Simulation summary

HfSiO4 (space group I4_1/amd, tetragonal), H_i–Va_Si pair / PBE0 (remark: the host may rearrange around v_Si–H_i(0)) / transition level ε(−3/0) measured from the VBM: 3.08 eV
InLi4AsO6 (space group C2, monoclinic), Li_In / HSE / transition level ε(−1/0) measured from the VBM: 1.06 eV / transition level ε(−1/0) measured down from the CBM: 3.83 eV / transition level ε(−2/−1) measured from the VBM: 1.23 eV / transition level ε(−2/−1) measured down from the CBM: 3.66 eV
Zn3WN4 (space group Pmn21), (010) surface, ending in Zn2N2 over ZnWN, from the bulk band edges / HSE / IP: 6.2 eV
La3Cu3Sb4 (space group I-43d), Zr on La's site, in the growth that favours it most / r2SCAN with HSE06 band edges / E_form (EF at midgap): 0.66 eV
Ni2SiO4 olivine / r2SCAN+U / formation energy per atom: -2.0 eV/atom; vs experiment: formation enthalpy -334.35 kcal/mol (298 K)
geikielite (TiMgO3) (space group R-3, rhombohedral), F_O / r2SCAN with HSE06 band edges (remark: further charges may be stable) / number of unpaired spins in charge state +1: 0.00 / number of unpaired spins in charge state 0: 1
BN (space group P63/mmc), C migration by the interstitial mechanism, hexagonal, charge 0, unpaired electrons: 2 / r²SCAN / 2D migration barrier in the (0 0 1) plane: 0.62 eV / Em (3D, upper bound): 2.44 eV
(0 0 1) VCrMg6O8 surface (space group P4/mmm, tetragonal), Mg2O2-terminated, with MgVO2 beneath / r²SCAN / E_vac − EF: 1.7 eV
α-V2O5 (space group Pmmn), F on O's site, site 4e at 0.25 0.1 0.49 / r2SCAN+rVV10 with HSE06 band edges / zero-phonon energy for hole capture at a centre of charge 0: 2.43 eV / Franck–Condon shift for hole capture at charge 0: 0.31 eV / average phonon energy ⟨ħω⟩ for hole trapping at a defect of charge 0: 89 meV / Huang–Rhys factor (lower bound) for hole capture in the 0 charge state: 3.4 / classical barrier for nonradiative hole capture in charge state 0: 3.67 eV / emission peak energy for radiative hole capture in charge state 0: 2.12 eV
ZnHgMg2S4 (space group I-42m, tetragonal), Zn_Hg, in the growth regime where the defect forms most readily / r2SCAN with HSE06 band edges / E_f(q = +2, EF = E_VBM): 0.62 eV / E_f(q = 0, EF = E_VBM): 0.09 eV
CuSrSeF (space group P4/nmm, tetragonal), Mg_Cu, in the growth regime where the defect forms most readily / r2SCAN with HSE06 band edges / E_f(q = +1, EF = E_VBM): 0.71 eV / E_f(q = -1, EF = E_VBM): 5.55 eV
(1 0 3) Bi2Sc2Ba2S surface (space group I4/mmm, tetragonal), terminated by Ba (out of Ba2Sc), with ScS beneath / r2SCAN+rVV10 / E_vac − EF: 2.3 eV